Simulation summary

We ran r²SCAN on an O atom (bonded to 2 Ga and 1 Zn; 3.54 Å from the defect) at an O vacancy holding one H (charge +1; as H on metal; the missing O was bonded to 1 In and 2 Ga; nearest metals Ga at 1.8 Å, In at 2.1 Å, Ga at 2.8 Å, Ga at 3.2 Å and Ga at 3.2 Å) in amorphous In-Ga-Zn oxide (In:Ga:Zn = 1:3:2) (remark: not checked against measurements; a learned potential made the glass; without the cell's charged background, about 0.2 eV higher per unit of positive charge; with the core hole its sign may differ) and found that its initial-state chemical shift of the O 1s binding energy from its mean in the defect-free film is 0.40 eV and its O 1s binding energy shift without final-state effects, relative to the same atom in the absence of the defect is -0.05 eV. We ran r²SCAN+rVV10 on the reaction Mo(CO)6 → Mo(CO)5* + CO at a full inhibitor layer of 2,2,6,6-tetramethyl-3,5-heptanedione (enol) (bound by Hthd + OH* → C11H19O2* + H2O; 1.8 per nm²), less one molecule per cell, on amorphous Al2O3 surface with an OH density of 7.2 nm⁻² (cell footprint 1.11 nm²) (remark: not checked against measurements; one patch of a glass that a learned potential made; the slab has a lower form) and found that its E_TS relative to the separated reactants is 0.40 eV, its activation energy from the adsorbed state is 1.14 eV, its reaction energy from the separated reactants to the adsorbed products is -0.30 eV and its reaction energy to the fully separated products, referenced to the separated reactants is -0.06 eV.